With HSE06, we obtain for SrSb₃ (strontium antimonide) (C2/m, No. 12) (remark: without LO-TO splitting) an ω_max(Γ) of 178 cm⁻¹.